DFT results

Compound; Space group; Theory; Remark; Result
NaMg2AlSe4; I-42m; DFT-PBEsol; -; "directionally averaged long-wavelength refractive index 2.182; refractive index difference n_e − n_o 0.021"
cubic SrBa2SO6; Fm-3m; DFT-PBEsol; -; "directionally averaged long-wavelength refractive index 2.048; refractive index difference n_e − n_o 0.000"
tetragonal Na2Cs2STe; P4mm; DFT-PBEsol; -; "directionally averaged long-wavelength refractive index 2.072; refractive index difference n_e − n_o -0.015"
monoclinic Cd2GeO4; C2/m; DFT-PBEsol; doubtful: two programs disagree under PBEsol; directionally averaged long-wavelength refractive index 2.469